Simulation summary

| Formula | Symmetry | Case | Functional | Remark | Result |
|---|---|---|---|---|---|
| cubic SrTlO$_3$ | Pm-3m | - | SCAN | - | V/N 15 Å³ per atom |
| cubic Zr$_3$AlC | Pm-3m | +0.5% biaxial strain in the (001) plane | LAK | - | density of states within about 0.2 eV of the Fermi energy 0.411 states/eV per atom |
| Co4PdCu | P-6 | - | DFT-PBEsol | - | calculated density 9.915 g/cm3; mean nearest-neighbour distance 2.490 Å; lattice parameter along the a axis 4.372 Å; lattice constant c 4.105 Å; average distance from the Pd site to its 12 nearest neighbors 2.537 Å |
| orthorhombic Cs$_2$Rh$_2$NiS$_4$ | Cmme | -0.8% biaxial strain in the (001) plane | DFT-PBEsol | - | E(ε) − E(0) 0.606 meV atom⁻¹; average of the two in-plane principal stresses (tension taken as positive) -0.465 GPa |
| tetragonal CdBe$_4$S$_2$Se$_3$ | I-4m2 | - | DFT-PBEsol | - | single-crystal elastic constant C13 58.39 GPa; single-crystal elastic constant C33 130.3 GPa; single-crystal elastic constant C44 46.02 GPa; VRH Poisson's ratio 0.276; longitudinal sound velocity v$_l$ (polycrystalline) 5.620 km/s; polycrystalline shear wave velocity 3.125 km/s |
| tetragonal Cs$_2$ScI$_5$ | P4/mmm | -0.75% uniaxial strain along [001] | DFT-HSE06 | - | calculated smallest valence-to-conduction band gap at the same k-point 3.147 eV; E(ε) − E(0) 0.270 meV atom⁻¹; σ (uniaxial, tension positive) -0.220 GPa |
| cubic KSbF$_6$ | Fm-3m | +1% uniaxial strain along [001] | HSE06@PBE | - | calculated VBM–CBM gap 7.8 eV |
| wurtzite-derived Mg$_2$PN$_3$ | - | -2.4% biaxial strain in the (100) plane | DFT-HSE06 | - | calculated smallest valence-to-conduction band gap at the same k-point 5.857 eV; direction-averaged hole mass m$_h$ (harmonic mean) 1.075 m₀; E(ε) − E(0) 11.95 meV atom⁻¹; average of the two in-plane principal stresses (tension taken as positive) -7.309 GPa |
| high-pressure clinoenstatite (MgSiO3) | C2/c | +2% biaxial strain in the (100) plane | revTPSS | doubtful | absorption edge at α = 10 μm⁻¹ 6.445 eV |
| orthorhombic YNiGe$_2$ | Cmcm | +1% biaxial strain in the (010) plane | DFT-r2SCAN | - | density of states within about 0.2 eV of the Fermi energy 0.394 states/eV per atom; E(ε) − E(0) 1.170 meV atom⁻¹; average of the two in-plane principal stresses (tension taken as positive) 1.172 GPa |
| tetragonal Rb$_3$NiO$_2$ | P4$_2$/mnm | spins ferromagnetic | DFT-r2SCAN | - | lattice parameter along the a axis 6.305 Å; lattice constant c 7.260 Å; calculated density 3.994 g/cm3; mean nearest-neighbour distance 2.301 Å |
| NbFe2Ni8 | C2/m | - | DFT-r2SCAN | - | net magnetic moment μ 0.9 μ_B/atom |
| GaBSb2 | P-4m2 | - | DFT-PBEsol | - | formation energy per atom 0.3 eV atom⁻¹ |
| rhombohedral CoGeO$_3$ | R32 | - | DFT-r2SCAN | - | K$_0$ 215 GPa |
| triclinic C$_{23}$H$_{11}$F$_5$Te$_2$S$_2$ | P-1 | - | HSE06+D3(BJ) | - | min. optical phonon freq. at Γ (imag. as negative) 28.59 cm⁻¹ |
| C10H22MnN4O16P4 | P-1 | at 7.5 GPa | r2SCAN+rVV10 | - | net magnetic moment μ 0.1 μ_B/atom |